Computed values

Cu (copper) (Fm3̄m, no. 225), Ag substituting for Cu at an intrinsic stacking fault (ISF) on (111) by r2SCAN (remark: not checked against measurements) -> segregation energy at the site closest to the fault plane (negative = bound) -0.016 eV
SiBrI₂ on Si-terminated TaSi₂(101̄2) by rev-vdW-DF2 (remark: this method missed its lab check) -> formation energy with HBr(g), SiH₄(g), HI(g) and H₂(g) as reference species -3.55 eV
clean Ru(0001) surface, bis(2,4-dimethylpentadienyl)ruthenium adsorbed, 1.01 nm² of surface per supercell by transition-state theory on rev-vdW-DF2//r²SCAN+rVV10 (remark: this method missed its lab check on desorption; crowded by its periodic images; the adsorbed molecule has a nearly broken bond) -> activation energy for molecular desorption from the Arrhenius equation at 250 °C 3.23 eV, log10 of the rate constant for non-dissociative desorption in s⁻¹ at 150 °C -18.8, log10 of the rate constant for non-dissociative desorption in s⁻¹ at 250 °C -11.4, log10 of the rate constant for non-dissociative desorption in s⁻¹ at 350 °C -6.5, log10 of the rate constant for non-dissociative desorption in s⁻¹ at 450 °C -2.9
TS of the ligand exchange Si(OCH₃)₄(g) + AlH₃(g) → SiH(OCH₃)₃(g) + AlH₂(CH₃O)(g), on the singlet potential energy surface by ωB97X-D3(BJ) -> breaking Si–O bond length 2.41 Å, Si-O Mayer bond order (breaking bond) 0.18, breaking Al–H bond length 1.82 Å, Al-H Mayer bond order (breaking bond) 0.29, Si···H separation in the nascent bond 1.54 Å, Mayer bond order between the bond-forming Si and H atoms 0.66
MoBr4 adsorbed on Si-terminated Mo3Si(110) by rev-vdW-DF2 (remark: this method missed its lab check on binding energies) -> harmonic ΔG_ads at 200 °C, 10 Pa -2.11 eV, harmonic ΔG_ads at 300 °C, 10 Pa -1.81 eV, harmonic ΔG_ads at 400 °C, 10 Pa -1.52 eV
wurtzite Al₀.₇₅Sc₀.₂₅N doped with 8.33% Ga on the cation sites, (0001) film, +1% epitaxial strain, one Al₃₂Sc₁₂Ga₄N₄₈ SQS supercell by r²SCAN+rVV10 (remark: not checked against measurements) -> unit-cell parameter a 3.256 Å, lattice constant c 4.974 Å
non-crystalline HfO₂ with 6.7 surface OH groups per square nanometer, reaction O-H* + HfCp2Me2 → O-Hf(C5H5)Me2* + CpH (HfCp2Me2 = bis(cyclopentadienyl)dimethylhafnium) at a full inhibitor layer of butanethiol (bound by BuSH + OH* → C4H9S* + H2O; 3.3 per nm²), less one molecule per cell,, 1.19 nm² supercell, gas pressure 10 Pa by transition-state theory on rev-vdW-DF2//r²SCAN+rVV10 (remark: not checked against measurements; one patch of a glass that a learned potential made; with estimated vibrations) -> lg(r_net / s⁻¹) per site, competing pathways excluded, T = 150 °C -9.6, lg(r_net / s⁻¹) per site, competing pathways excluded, T = 250 °C -8.3, lg(r_net / s⁻¹) per site, competing pathways excluded, T = 350 °C -7.4
amorphous InGaZnO₄ with a low mass density of 4.75 g cm⁻³, In atom (bonded to 5 O at 2.05 to 2.27 Å), quenched structure 1, no defects by LAK on r²SCAN geometries (remark: such values missed their lab check, which had only other elements; a learned potential made the glass) -> ¹¹⁵In nuclear quadrupole coupling constant (C_Q) 203 MHz
gaseous NMe3, name: trimethylamine by binary-encounter-Bethe (BEB) theory on Hartree-Fock orbitals with an ωB97M-V threshold (remark: not checked against measurements) -> total electron ionization cross section at 10 eV 0.256 Å², total electron ionization cross section at 12 eV 0.581 Å², total electron ionization cross section at 15 eV 1.25 Å², total electron ionization cross section at 20 eV 3.46 Å², total electron ionization cross section at 30 eV 6.98 Å², total electron ionization cross section at 50 eV 10.1 Å²
O interstitial in amorphous Ga-Zn-O (Ga:Zn = 5:1), at a site where it rests at charge 0 as a peroxide ion, with O bonded to Ga at 1.87 Å, and O bonded to Ga at 1.87 Å, Ga at 2.11 Å, Fermi level at the conduction band minimum, against ½O2 by HISS (remark: a learned potential made the glass; not checked against measurements, and a related check on crystals missed; one site in one model; includes a lasting rearrangement of the glass) -> E_form, charge state -2 -3.24 eV
gas-phase silylation reaction ScCl₃ + Si₂H₆ → Sc(SiH₃)Cl₂ + SiH₃Cl by CCSD(T)//ωB97X-D3(BJ) (remark: not checked against measurements) -> reaction enthalpy ΔH_r (298 K) 134.8 kJ/mol
4H-carborundum, P–N complex (PC–NC), 4H polytype, charge +1, spin 1/2, on the hexagonal site of C and the hexagonal site of C, about C1 symmetry, nucleus: C with 4 Si at 1.87 to 1.89 Å, 3.26 Å from the atom with the most spin by r²SCAN on HSE06 geometries (remark: sensitive to the k-mesh; rough, as it's sensitive to the k-mesh; in a test radical the isotropic part was over 25% off the all-electron value) -> isotropic ¹³C hyperfine coupling constant 27.4 MHz, ¹³C anisotropic hyperfine parameter b (A∥ = a + 2b) 1.89 MHz
the second transition state in the aqueous cleavage of the Si-H bond of Si(NH2)3-H (a cluster model of hydrogen-rich nitride or polysilazane) by OH⁻, 3 further explicit waters, etchant at 1 mol/L, associative path; at this point: Si-H breaks by ωB97M-V/SMD//B3LYP-D4 -> Wiberg bond index (WBI) for the Si-H bond to the departing group 0.23, IAO-derived charge of the silicon center 1.69 e, intrinsic atomic orbital (IAO) charge of the departing hydrogen -0.57 e
ZrCp(NMe2)3 adsorbed on bare C54-TiSi2(001), intact molecule, surface coverage 0.64 nm^-2 by rev-vdW-DF2 (remark: not checked against measurements; the thin slab distorts; the surface is metastable, as it has a lower form; at best metastable, as a reacted form is lower in r2SCAN+rVV10) -> E_ads (negative for stable adsorption) -2.31 eV
single Mo atom on freestanding 1H-MoTe₂ monolayer with an Te divacancy formed by removing the top and bottom Te atoms of one column by rev-vdW-DF2 on r²SCAN+rVV10 geometries (remark: not checked against measurements; the top is a crossing of two electronic states; leaving the opening costs more) -> activation energy for penetration of the sheet from the site where it lands 0.81 eV
the aqueous cleavage of the Si-O bond of SiF3-OSi(OH)2F (a cluster model of SiO2) by F⁻, 3 further explicit waters, etchant at 1 mol/L, associative path by ωB97M-V/SMD//B3LYP-D4 (remark: this method missed its lab check) -> Gibbs free energy of activation ΔG‡ at 25 °C for the greatest climb from the reactants or any previously reached minimum 45.8 kJ/mol, log10 of the Eyring rate constant per bond (s⁻¹) at 25 °C and 1 M etchant 4.8
beta-molybdenum monoboride, after r2SCAN structural relaxation, unit cell with c < a < b by r²SCAN + SOC -> average Fermi velocity 6.94 ×10⁵ m/s
reaction SeBr(NH₂)(g) + e⁻ → Se(NH₂)⁻(g) + Br(g) by r²SCAN-D4//ωB97X-D3(BJ) (remark: not checked against measurements) -> thermochemical reaction threshold ΔE(0 K) 0.90 eV
rutile titanium(IV) oxide, interstitial B (Bᵢ) by r2SCAN -> nearest-neighbour B–O distance, charge state +3 1.49 Å, nearest-neighbour B–O distance, charge state +2 1.48 Å
one S atom filling a single Si vacancy 3.0 Å beneath the Co/Si-terminated (100) facet of CoSi by rev-vdW-DF2 (remark: this method missed its lab check on pure metals; the clean slab may be magnetic) -> substitution energy of S for Si (S referenced to gas-phase H₂S minus H₂, Si to solid Si) 1.61 eV
B-ditantalum pentoxide, Nb on the Ta site (NbTa) by r2SCAN (remark: this charge state isn't settled) -> nearest-neighbour Nb–O distance, charge state +2 1.81 Å, distance of the Nb atom from the lattice site, charge +2 0.24 Å
a-InGaZnO (In:Ga:Zn = 4:2:3), O atom (neighbours Zn at 2.02 Å (which has 5 O), Zn at 2.04 Å (4 O), In at 2.17 Å (6 O), In at 2.21 Å (5 O)), defect-free, melt-quenched sample 3, broadened by 1 eV, energy scale aligned to the experimental peak of ZnO by r²SCAN with half a core hole (remark: not checked against measurements; a learned potential made the glass) -> cross section at the 1st of 3 maxima in the O K-edge NEXAFS spectrum 1.30 Mb, O K-edge XAS peak cross-section (peak 2 of 3) 0.87 Mb, σ_peak (O K-edge XAS, peak 3 of 3) 0.77 Mb
CH₃CH on Si-terminated Mo₅Si₃(110) by r²SCAN+rVV10//rev-vdW-DF2 (remark: the same calculation in rev-vdW-DF2 missed its lab check) -> reaction energy of formation from gaseous CH₄ and gaseous H₂ 1.27 eV
beta-trisilicon tetranitride, P–C complex (PSi–CSi), C1 geometry, q = -3 by RPBE at r²SCAN's lattice (remark: the defect has a further local mode, which wasn't calculated; further local modes may be missing) -> smallest bond length r(P–N) at the defect centre 1.540 Å, mean separation of the defect's carbon atom from 2 neighbouring nitrogen atoms 1.515 Å
wurtzite-structure AlN containing 16.7 at.% magnesium and 8.33 at.% tantalum relative to total cations, (0001) film, +2% epitaxial strain, one Al₃₆Mg₈Ta₄N₄₈ SQS supercell by r2SCAN (remark: not checked against measurements) -> κ_⊥ (static, perpendicular to c, fixed strain) 8.88, ε_∥(0) for E ∥ c at fixed strain 11.07
Sn on In's site beside a vacancy of Se in free-standing monolayer InSe by HSE06 (remark: not checked against measurements) -> formation energy when neutral (from α-Sn, solid In and solid Se) 3.20 eV
reaction Mo(PhEt)* + O* → Mo* + cyclo[C(CH2CH3)CHCH(O)CHCHCH]* on Mo(111), PhEt: ethylbenzene by r²SCAN+rVV10//rev-vdW-DF2 (remark: the same calculation in rev-vdW-DF2 missed its lab check; the saddle is only one stage's, and another may be higher; DFT didn't follow the whole path; an earlier saddle may be higher) -> activation barrier from reactants adsorbed at infinite separation 2.58 eV
B-doped rocksalt AlN with 4.17% of the cation sites substituted, stress-free, Al₄₆B₂N₄₈ SQS supercell, one configuration by r²SCAN+rVV10 (remark: not checked against measurements) -> unit-cell parameter a 4.038 Å
a-InGaZnO (In:Ga:Zn = 5:1:6), H atom (neighbours Zn at 1.78 Å (which has 4 O), Zn at 1.91 Å (4 O), In at 2.09 Å (5 O), Zn at 2.15 Å (5 O); nearest O at 2.14 and 2.27 Å) with the most spin in its sphere at interstitial H (charge 0; as H on metal; nearest metals Zn at 1.8 Å, Zn at 1.9 Å, In at 2.1 Å, Zn at 2.1 Å and In at 3.2 Å) by LAK on r²SCAN geometries (remark: a learned potential made the glass; the structure isn't a minimum in HSE06; this form is never the stable one in HSE06) -> spin-up minus spin-down s-electron count in the atomic PAW sphere 0.173 electrons
CoSi₂ (cobalt disilicide) (Fm3̄m, no. 225), free-standing (100) slab, 0.71 nm thick,, 5-atomic-layer slab, Si termination on both surfaces, ordered N overlayer adsorbed on the upper one at a coverage of 7.1 atoms/nm², 300 K, current ∥ [011] by RPBE on rescaled r²SCAN geometries (remark: not checked against measurements) -> ballistic conductance normalised to width 5.23 G₀/nm, Sharvin conductance per unit cross section G_Sh/A 0.565 ×10¹⁵ S/m², ballistic conductance per area normalized to the bulk value 0.721, bulk-normalized conductivity (CRTA, same τ as bulk) 0.533, ballistic conductance normalized to the clean-film value in the same crystallographic direction 0.847
clean W(100) surface, one impact of a neutral 8 eV He atom, normal incidence, impact parameters 1.21 and 1.58 Å to two top-layer W atoms, slab at 0 K, depth measured from the topmost host atom, positive inward by r²SCAN molecular dynamics (remark: one trajectory, not a mean) -> distance between the projectile and the closest atom at time 0.7 fs 3.49 Å, distance between the projectile and the closest atom at time 4 fs 2.89 Å, distance between the projectile and the closest atom at time 7.4 fs 2.31 Å, distance between the projectile and the closest atom at time 10.9 fs 1.79 Å, distance between the projectile and the closest atom at time 16.1 fs 1.43 Å, distance between the projectile and the closest atom at time 20.4 fs 1.36 Å
gas-phase dissociative electron attachment e⁻ + TeHMe → TeMe⁻ + H by r²SCAN-D4//ωB97X-D3(BJ) (remark: not checked against measurements) -> thermochemical reaction threshold ΔE(0 K) 1.03 eV